DFT results

| Crystal | System | Method | Remark | Result |
|---|---|---|---|---|
| amorphous InGaZnO4 of low density (5.53 g/cm³) | Zn atom (neighbours O at 1.86, 1.96 and 2.04 Å; nearest metal Ga at 2.76 Å; 2.26 Å from the defect) at an O vacancy with one H 2.6 Å away (charge 0; as H on metal; the missing O was bonded to 1 Ga and 3 Zn; the metals nearest to the vacant site are Ga at 2.0 Å, Zn at 2.3 Å, Zn at 2.6 Å, Zn at 2.8 Å and Zn at 3.3 Å) | HSE06 on r²SCAN geometries | a learned potential made the glass; the structure isn't a minimum in HSE06; it may ionize in a larger cell; this form is never the stable one in HSE06 | spin-up minus spin-down s-electron count in the atomic PAW sphere 0.033 electrons; on-site p spin magnetisation within the PAW radius 0.026 electrons; d-orbital spin population in the atom's PAW sphere 0.007 electrons |
| a-InGaZnO (In:Ga:Zn = 3:1:1) | In atom (neighbours O at 2.11, 2.14, 2.15, 2.17 and 2.21 Å; nearest metal In at 3.14 Å; 5.03 Å from the defect) at an O vacancy holding one H (charge 0; as H on metal; the missing O was bonded to 1 In and 3 Zn; nearest metals Zn at 2.0 Å, Zn at 2.0 Å, In at 2.2 Å, Zn at 2.8 Å and In at 3.0 Å) | LAK on r²SCAN geometries | a learned potential made the glass; it may ionize in a larger cell; this form is never the stable one in HSE06 | spin-up minus spin-down s-electron count in the atomic PAW sphere 0.004 electrons; on-site p spin magnetisation within the PAW radius 0.002 electrons; d-orbital spin population in the atom's PAW sphere 0.001 electrons |
| a-InGaZnO (In:Ga:Zn = 1:2:1) | Ga atom (neighbours O at 1.88, 1.95, 1.99, 2.01 and 2.04 Å; nearest metal Ga at 2.96 Å; 1.82 Å from the defect) at an O vacancy (charge +1; the missing O was bonded to 3 Ga; nearest metals Ga at 1.8 Å, Ga at 1.9 Å, Ga at 2.2 Å, Zn at 2.8 Å and Ga at 3.5 Å) | LAK on r²SCAN geometries | a learned potential made the glass; this form is never the stable one in HSE06 | spin-up minus spin-down s-electron count in the atomic PAW sphere 0.003 electrons; on-site p spin magnetisation within the PAW radius 0.010 electrons; d-orbital spin population in the atom's PAW sphere 0.011 electrons |
| a-InGaZnO (In:Ga:Zn = 1:4:1) | H atom (nearest O at 0.966 and 2.48 Å; its O has Ga at 1.94 Å (which has 6 O), In at 2.28 Å (6 O)) at an O vacancy with one H 3.0 Å away (charge 0; as a hydroxyl; the missing O was bonded to 1 In and 2 Ga; the metals nearest to the vacant site are Ga at 1.4 Å, In at 1.7 Å, Ga at 1.7 Å, Ga at 3.3 Å and Ga at 3.4 Å) | r²SCAN | a learned potential made the glass; it may ionize in a larger cell | spin-up minus spin-down s-electron count in the atomic PAW sphere 0.000 electrons |
| amorphous In-Ga mixed oxide with a molar In-to-Ga ratio of 1:2 | In atom (neighbours O at 2.10, 2.14, 2.16, 2.43 and 2.44 Å; nearest metal Ga at 2.90 Å; 3.36 Å from the defect) with the most spin in its sphere at an O vacancy holding one H (charge 0; as H on metal; the missing O was bonded to 1 In and 2 Ga; nearest metals Ga at 1.7 Å, Ga at 1.9 Å, Ga at 3.0 Å, Ga at 3.2 Å and In at 3.3 Å) | HSE06 on r²SCAN geometries | a learned potential made the glass; it may ionize in a larger cell; this form is never the stable one in HSE06 | spin-up minus spin-down s-electron count in the atomic PAW sphere 0.105 electrons; on-site p spin magnetisation within the PAW radius 0.047 electrons; d-orbital spin population in the atom's PAW sphere 0.012 electrons |
| amorphous In-Ga mixed oxide with a molar In-to-Ga ratio of 1:5 | O atom (neighbours Ga at 1.82 Å (which has 4 O), Ga at 1.85 Å (3 O), In at 2.35 Å (5 O); 3.48 Å from the defect) at an O vacancy with one H 3.1 Å away (charge 0; as a hydroxyl; the missing O was bonded to 1 In and 2 Ga; the metals nearest to the vacant site are Ga at 1.5 Å, Ga at 1.5 Å, Ga at 3.0 Å, In at 3.0 Å and In at 3.4 Å) | LAK on r²SCAN geometries | a learned potential made the glass; this form is never the stable one in HSE06 | spin-up minus spin-down s-electron count in the atomic PAW sphere 0.006 electrons; on-site p spin magnetisation within the PAW radius 0.058 electrons |
| amorphous Ga-Zn mixed oxide with a molar Ga-to-Zn ratio of 5:1 | Ga atom (neighbours O at 1.86, 1.87, 1.92 and 1.93 Å; H at 1.74 Å; nearest metal Ga at 2.89 Å; 1.74 Å from the defect) at an O vacancy holding one H (charge 0; as H on metal; the missing O was bonded to 2 Ga and 2 Zn; nearest metals Zn at 1.8 Å, Ga at 1.9 Å, Ga at 2.0 Å, Zn at 2.2 Å and Ga at 3.3 Å) | HSE06 on r²SCAN geometries | a learned potential made the glass; it may ionize in a larger cell; this form is never the stable one in HSE06 | spin-up minus spin-down s-electron count in the atomic PAW sphere 0.011 electrons; on-site p spin magnetisation within the PAW radius 0.015 electrons; d-orbital spin population in the atom's PAW sphere 0.005 electrons |
| a-InGaZnO (In:Ga:Zn = 1:1:2) | H atom (neighbours Ga at 1.90 Å (which has 4 O), Zn at 2.02 Å (4 O), In at 2.05 Å (3 O); nearest O at 2.50 and 2.64 Å) at an O vacancy holding one H (charge 0; as H on metal; the missing O was bonded to 1 In, 1 Ga and 2 Zn; nearest metals In at 1.6 Å, Zn at 2.3 Å, Zn at 2.4 Å, Ga at 2.4 Å and Ga at 3.5 Å) | r²SCAN | a learned potential made the glass; this form is never the stable one in HSE06 | spin-up minus spin-down s-electron count in the atomic PAW sphere 0.056 electrons |
| amorphous Ga-Zn mixed oxide with a molar Ga-to-Zn ratio of 1:1 | Ga atom (neighbours O at 1.82, 1.83, 1.83 and 1.98 Å; nearest metal Ga at 3.00 Å; 4.38 Å from the defect) at an O vacancy with one H 3.2 Å away (charge 0; as H on metal; the missing O was bonded to 2 Ga and 1 Zn; the metals nearest to the vacant site are Ga at 1.6 Å, Zn at 1.7 Å, Zn at 2.6 Å, Ga at 3.1 Å and Ga at 3.2 Å) | HSE06 on r²SCAN geometries | a learned potential made the glass; this form is never the stable one in HSE06 | spin-up minus spin-down s-electron count in the atomic PAW sphere 0.001 electrons; on-site p spin magnetisation within the PAW radius 0.002 electrons; d-orbital spin population in the atom's PAW sphere 0.001 electrons |
| amorphous Ga-Zn mixed oxide with a molar Ga-to-Zn ratio of 2:1 | O atom (neighbours Ga at 1.87 Å (which has 4 O), Ga at 1.93 Å (3 O), Zn at 2.09 Å (5 O), Zn at 2.16 Å (4 O); 2.83 Å from the defect) at an O vacancy (charge +1; the missing O was bonded to 2 Ga and 1 Zn; nearest metals Ga at 1.9 Å, Zn at 2.2 Å, Ga at 2.7 Å, Ga at 3.1 Å and Ga at 3.3 Å) | LAK on r²SCAN geometries | a learned potential made the glass; this form is never the stable one in HSE06 | spin-up minus spin-down s-electron count in the atomic PAW sphere 0.007 electrons; on-site p spin magnetisation within the PAW radius 0.052 electrons |
| amorphous In-Zn mixed oxide with a molar In-to-Zn ratio of 1:2 | In atom (neighbours O at 2.05, 2.11, 2.13, 2.22 and 2.24 Å; nearest metal Zn at 3.06 Å; 4.64 Å from the defect) at an O vacancy with one H 2.7 Å away (charge 0; as H on metal; the missing O was bonded to 1 In and 3 Zn; the metals nearest to the vacant site are Zn at 1.8 Å, Zn at 1.9 Å, Zn at 1.9 Å, In at 2.6 Å and In at 2.9 Å) | HSE06 on r²SCAN geometries | a learned potential made the glass; it may ionize in a larger cell; this form is never the stable one in HSE06 | spin-up minus spin-down s-electron count in the atomic PAW sphere 0.004 electrons; on-site p spin magnetisation within the PAW radius 0.000 electrons; d-orbital spin population in the atom's PAW sphere 0.000 electrons |